Computed values

Within HSE06, a film with its surfaces parallel to the (100) planes of ScAlGe (thickness ≈ 8 Å, indices referred to the ordered cell, Tl substituted for the outermost Al) is found to have a work function of 3.0 eV.

Within r²SCAN, a film with its surfaces parallel to the (001) planes of PdAu₂Cu₂Zn₂ (approximately 12 Å thick, indexed in the unit cell of the ordered structure) (remark: doubtful) is found to have a density of states within about 0.2 eV of the Fermi level of 0.294 states/eV per atom.

The (110) surface plane of orthorhombic Ti₃AlO in Cmcm (d_slab = 11.6 Å) was studied in r²SCAN, where its work function equals 3.5 eV.

Within N12, the neutral aluminum vacancy in trigonal BaMgZn₂Al₂ in P3̄m1 (vs. pure elements, 24 atoms/cell) (remark: doubtful) is found to have a formation energy of 0.8 eV.